| Crystal | Space group | Case | lab value | Method | Remark | Result |
|---|---|---|---|---|---|---|
| ordered Hf₀.₅Ti₀.₅Fe | P4/mmm | (111) facet, sites: 2 | - | RPA, on RPBE's structures | - | adsorption energy of CO in the random phase approximation -2.50 eV |
| Zr₅Hg₄C₂N₂ | P3m1 | (0001) facet | - | DFT (r2SCAN) | on the first side of (0001), next to Hg | energy barrier for dissociating gaseous H₂ on the surface (r²SCAN) 1.63 eV; dissociative chemisorption energy of H₂ with fragments on neighbouring sites at the r²SCAN level 1.20 eV; energy of the H₂ dissociation transition state with the r2SCAN functional 1.63 eV |
| Sr₃LuInO₆ | R3̄c | - | - | DFT (r2SCAN) | - | G-modulus 55 GPa; tensile modulus 140 GPa |
| Si₃SbAs₃ | C2/m | (100) facet | - | r2SCAN+D4 | - | ionization potential 5.05 eV |
| Hf₅Ir₃B | P6₃/mcm | - | - | DFT (PBEsol) | - | heat of formation -0.71 eV/atom |
| Ti6GaC5Sb | P-3m1 | - | - | DFT (r2SCAN) | - | density 5.36 g/cm³; energy relative to competing phases 27 meV atom⁻¹; E_coh per atom 6.36 eV/atom; density of states at the Fermi level 0.24 per eV per atom |
| UHf₃C₄ | R3̄m | - | - | DFT (r2SCAN) | - | largest local moment 1.01 μB; spontaneous magnetization 0.00 T; magnitude of the spin polarization at the Fermi level 0.00 %; FM stabilisation energy against the most favourable competing order -7 meV per magnetic atom |
| Pb₆Sc₇Hf₈N₁₂ | P3̄m1 | (0001) facet | - | DFT (r2SCAN) | - | WF 4.40 eV |
| NaLi6Pb8Cl24 | P-1 | - | - | HSEsol | - | calculated E_g 1.91 eV |
| InAl11Sb12 | Pmn21 | - | - | r2SCAN+rVV10 | - | heat of formation -0.23 eV/atom |
| inverse spinel nickel ferrite | Imma | (110) facet | - | DFT (r2SCAN) | - | ionization potential 4.96 eV |
| RbAl₇O₂N₆ | I4̄m2 | (001) facet | - | band alignment in G0W0 (on r2SCAN's bands) | - | ionisation energy of the most stable surface (G₀W₀) 2.31 eV; electron affinity χ at the G_0W_0 level -3.42 eV |
| Y₂MgPdO₆ | P2₁/c | - | - | DFT (r2SCAN) | - | bulk modulus 176 GPa |
| Ti₃Ta₂V₄C₆ | C2/m | neutral C vacancy, C-rich | - | DFT (r2SCAN) | - | formation energy E_f 2.39 eV |
| potassium thiogallate | I4̄2d | - | - | r2SCAN+rVV10 | - | heat of formation -1.20 eV/atom |
| Li₁₇Zr₉N₁₇ | P3m1 | - | - | r2SCANh | - | calculated E_g 1.63 eV |
| RaHfS₃ | I4/mcm | - | - | r2SCAN+rVV10 | - | volume 25.0 Å³/atom |
| VWMn₂Fe₂AlSi | P4̄m2 | - | - | hybrid DFT (HSE06) | - | calculated smallest direct band-gap energy E_g,dir 0.47 eV; calculated SOC-corrected band gap 0.19 eV |
| BaScN₃ | Cmme | (011) facet | - | r2SCAN+rVV10 | perhaps lowered by a distortion | surface energy 0.80 J m-2 |
| Ca2Sm3Pt3 | P63/mcm | interstitial H | - | DFT (r2SCAN) | 4f moments left out | binding energy of a single interstitial H atom 0.86 eV; effective volume of one added hydrogen atom -2.0 Å3; change in the cell's net magnetic moment due to a single hydrogen interstitial 0.00 μB |
| Mg₃NiNb₂O₉ | P321 | - | - | DFT (r2SCAN) | the magnetic order is undecided | largest local moment 1.64 μB; spontaneous magnetization 0.15 T; FM stabilisation energy against the most favourable competing order 0.0 meV per magnetic atom |
| K4W4O13 | Cmcm | - | - | DFT (r2SCAN) | - | volume 13.2 Å³/atom |
| CsGe₆Nb₂₄Te₂₄ | P4/m | - | - | r2SCAN+rVV10 | - | volume 29.1 Å³/atom |
| Ag₂CdSn₃Se₂S₆ | R3̄m | (011̄2) facet | - | r2SCAN+rVV10 | may be polar | surface energy 0.58 J m-2 |
| KNa₂Sb | Fm3̄m | - | band gap = 1.0 eV | hybrid DFT (HSE06) | - | calculated E_g 1.50 eV |
| MoIr₂ | Immm | - | - | DFT (r2SCAN) | - | heat of formation -0.24 eV/atom |
| Cu₂GeSe₂S | Imm2 | neutral Cu vacancy, Cu-rich | - | DFT (r2SCAN) | - | formation energy E_f 0.42 eV |
| Ag2BeSiSe4 | I-4 | - | - | hybrid DFT (HSE06) | - | calculated smallest direct band-gap energy E_g,dir 2.48 eV; calculated SOC-corrected band gap 2.43 eV |
| Y11ScCo35GaB24 | Cm | - | - | DFT (r2SCAN) | the magnetic order is undecided | largest local moment 0.71 μB; spontaneous magnetization 0.05 T; magnitude of the spin polarization at the Fermi level 1 % |
| Mg₂ThS₄ | Pnma | (001) facet | - | DFT (r2SCAN) | - | ionization potential 5.59 eV |
| LiBiO3 | Pccn | - | - | r2SCAN+rVV10 | - | magnetic moment 0.00 μB per atom |
| half-Heusler LiGaSn | - | (331) facet | - | DFT (r2SCAN) | perhaps lowered by a distortion | surface energy 0.63 J m-2 |